Simulation summary

formula; symmetry; functional; result
Na3PaU2S6; C2/m; r2SCAN; states at Fermi level with spin-orbit coupling 0.25 per eV per atom
La1 Pd2 Sb2 Sr1; P-3m1, no. 164; r2SCAN+rVV10; "electrons per atom (filled shells, La 5d) 2.0; band centre from the Fermi level (filled shells, La 5d) -2.27 eV; electrons per atom (filled shells, La 4f) 0.2; band centre from the Fermi level (filled shells, La 4f) -1.46 eV; electrons per atom (filled shells, Pd 4d) 9.4; band centre from the Fermi level (filled shells, Pd 4d) -2.75 eV"
Au4 Ca3 Ge4; Immm, no. 71; r2SCAN; "reflectance (450 nm) 43 %; reflectance (550 nm) 40 %; reflectance (633 nm) 41 %; reflectance (650 nm) 42 %"
Ga2 O1 Ti6; Fm-3m, no. 225; r2SCAN; "nearest neighbours (Ti–O) 2.10 Å; nearest neighbours (Ti–Ga) 2.86 Å"
Br4 Li1 Pb1 Rb1; P21/m, no. 11; HSE06; "calculated least direct gap 4.38 eV; calculated band gap with spin-orbit coupling 3.65 eV; calculated least direct gap with spin-orbit coupling 3.71 eV"
LaPaGe2O8; I-4m2; r2SCAN shifted to the HSE06 gap; "onset of direct absorption at 1 per μm 4.68 eV; calculated onset above band gap 0.07 eV; onset of direct absorption at 10 per μm 4.74 eV; direct absorption at 589 nm 0.00 per μm; efficiency of an ideal solar cell 0.5 μm thick by direct absorption 0.0 %"
C14H16CuN2O6; P21/c, no. 14; HSE06; calculated band gap 4.18 eV
Al2 Rh3 Ti1; P4/mmm, no. 123; r2SCAN; "colour CIELAB (L*) 70; colour CIELAB (a*) 4; colour CIELAB (b*) -2; colour CIELAB (C*) 5"